clean GaAs(001) with the c(4×4)β reconstruction, reaction NH3(g) → NH2* + H* (dissociative adsorption) at the two atoms of one dimer (bare As and bare As), central dimer of the block, 1.28 nm² surface cell; r²SCAN+rVV10 (remark: other bonds change too); N-As bond length of the newly formed bond in the product 1.86 Å; H-As bond length of the newly formed bond in the product 1.51 Å